Simulation summary

HSE06-D3(BJ)//r2SCAN+rVV10 run on InP(001)-2×2:H, neutral Si atom on P's site, one H per dimer, 1.39 nm² cell (remark: r2SCAN+rVV10 missed its lab check; its electronic state is in doubt) finished: segregation energy from the ninth atomic layer to the top atomic layer (a covered site) (negative if favourable) = -1.06 eV, segregation energy from the ninth atomic layer to the top atomic layer (a threefold site next to one anion) (negative if favourable) = -1.02 eV, segregation energy from the ninth atomic layer to the third atomic layer (negative if favourable) = -0.68 eV, segregation energy from the ninth atomic layer to the fifth atomic layer (negative if favourable) = -0.07 eV, segregation energy from the ninth atomic layer to the seventh atomic layer (negative if favourable) = -0.08 eV
r2SCAN+rVV10 run on H-covered InP(001)-2×2, neutral S atom on P's site, one H on each dimer, 1.39 nm² cell (remark: this method missed its lab check; includes a rearrangement of the surface) finished: segregation energy from the ninth atomic layer to the top atomic layer (a covered site) (negative if favourable) = -0.16 eV, segregation energy from the ninth atomic layer to the top atomic layer (a threefold site next to one anion) (negative if favourable) = -0.41 eV
HSE06-D3(BJ)//r2SCAN+rVV10 run on InP(001)-2×2:H, neutral As atom on P's site, one H per dimer, 1.39 nm² cell (remark: r2SCAN+rVV10 missed its lab check) finished: segregation energy from the ninth atomic layer to the top atomic layer (a covered site) (negative if favourable) = 0.23 eV, segregation energy from the ninth atomic layer to the top atomic layer (a threefold site next to one anion) (negative if favourable) = -0.17 eV, segregation energy from the ninth atomic layer to the third atomic layer (negative if favourable) = -0.15 eV, segregation energy from the ninth atomic layer to the fifth atomic layer (negative if favourable) = -0.01 eV, segregation energy from the ninth atomic layer to the seventh atomic layer (negative if favourable) = -0.04 eV
rev-vdW-DF2//r2SCAN+rVV10 run on InP(001)-2×2:H, neutral C atom on P's site, one H per dimer, 1.39 nm² cell (remark: r2SCAN+rVV10 missed its lab check; a carrier lies partly on the slab's underside) finished: segregation energy from the ninth atomic layer to the top atomic layer (a covered site) (negative if favourable) = -0.68 eV, segregation energy from the ninth atomic layer to the top atomic layer (a threefold site next to one anion) (negative if favourable) = 0.00 eV, segregation energy from the ninth atomic layer to the third atomic layer (negative if favourable) = -0.31 eV, segregation energy from the ninth atomic layer to the fifth atomic layer (negative if favourable) = -0.10 eV, segregation energy from the ninth atomic layer to the seventh atomic layer (negative if favourable) = -0.09 eV